DFT results

reaction TaI3(g) + e⁻ → TaI2⁻(g) + I(g)
functional: CCSD(T)//ωB97X-D3(BJ)
remark: not checked against measurements; includes a large, rough spin-orbit shift; a ground state's spin is unsure
thermochemical onset at 0 K: 1.40 eV

gaseous CoI(CO), name: carbonyliodocobalt
functional: ωB97M-V//ωB97X-D3(BJ)
remark: not checked against measurements; a ground state's spin is unsure
IP_ad: 8.45 eV

electron-impact cracking of RuO2H gas to RuO2⁺ + H + 2e⁻
functional: B2GP-PLYP-D3(BJ)//ωB97X-D3(BJ)
remark: not checked against measurements
thermochemical onset at 0 K: 12.73 eV

reaction 3 AlH3(N(CH3)3)(g) + 2 MoOF4(g) → Mo(s) + MoO2F2(g) + 3 AlHF2(g) + 3 N(CH3)3(g) + 3 H2(g)
functional: CCSD(T) with measured sublimation enthalpies
heat of reaction at 298 K (ΔH): -6.78 eV

P–Ru pair (neutral atoms, isolated), lowest-energy state found, with respect to the isolated atoms
functional: scalar-relativistic ωB97M-V
remark: not checked against measurements
pair interaction energy at an interatomic distance of 0.2 Å: 11792.9 eV
pair interaction energy at an interatomic distance of 0.25 Å: 7223.6 eV
pair interaction energy at an interatomic distance of 0.3 Å: 4751.0 eV
pair interaction energy at an interatomic distance of 0.35 Å: 3310.3 eV
pair interaction energy at an interatomic distance of 0.4 Å: 2348.5 eV
pair interaction energy at an interatomic distance of 0.45 Å: 1674.8 eV

the reaction Ni(cyclo[CCHCHCHCH])* → Ni* + cyclo[CCHCHCHCH]* on Ni/Si-terminated NiSi(111)
functional: RPBE//rev-vdW-DF2
remark: the saddle is mainly another motion than the bond's breaking
E_a from the adsorbed reactant: 0.96 eV

H interstitial near the amorphous HfO2/amorphous InGa3Zn2O8 interface, site in a-InGa3Zn2O8 at 0.9 Å from interface no. 1, coordinated by 1 O in the +1 state and by 1 O in the -1 state
functional: HISS
remark: one site in one model; a metastable level in HSE06; the glass itself may hold the carrier; includes a wider rearrangement of the stack; the H stays a proton, with its electrons on the stack's own atoms; the same calculation in HSE06 missed its lab check
(0/-1) charge transition level above the a-InGa3Zn2O8 VBM: 3.46 eV

Cu–Cd pair (neutral atoms, isolated), lowest-energy spin-unrestricted solution found
functional: scalar-relativistic r²SCAN
2M_S at R = 2.2 Å: 1
2M_S at R = 2.4 Å: 1

amorphous WO3 with 4.1 OH per nm² (a model of tungsten's native oxide), reaction butanal → C4H7O* + H* (by C-H scission), 1.46 nm² cell
functional: rev-vdW-DF2//r²SCAN+rVV10
remark: not checked against measurements; one patch of a glass that a learned potential made
ΔE_r for forming the adsorbed products from the non-interacting reactants: -0.13 eV

a free-standing (110) film of 8 cation layers cut from monoclinic (P21/c) ZrO2, with 1 NH3 taken up on each face per 39 Å² cell
functional: r²SCAN+rVV10
remark: not checked against measurements
out-of-plane distance between metal-ion layers 1 and 2, numbered from each free surface and averaged over the two: 1.278 Å
out-of-plane distance between metal-ion layers 2 and 3, numbered from each free surface and averaged over the two: 2.271 Å
out-of-plane distance between metal-ion layers 3 and 4, numbered from each free surface and averaged over the two: 1.440 Å
out-of-plane distance between metal-ion layers 4 and 5, numbered from each free surface and averaged over the two: 2.186 Å

Si(100)-(2×1):H with one H on each dimer atom, etch step (*Si)SiF3 → *SiF + SiF2(g) (SiF2 leaving; once the site has reacted with 2 HF), surface unit cell of 1.18 nm²
functional: r²SCAN+rVV10
remark: this method missed its lab check on desorption
overall reaction energy to the desorbed products: 2.27 eV
ΔE_des of the gaseous product: 0.37 eV

cyclo[CH2CH2CH2CHCH] adsorbed on Si-terminated MnP-type RhSi(011) (axes b < a < c)
functional: rev-vdW-DF2
remark: this method missed its lab check
chemisorption or physisorption energy (negative if bound): -1.08 eV
ΔE_f [CH4(g)/H2(g) reference]: 3.73 eV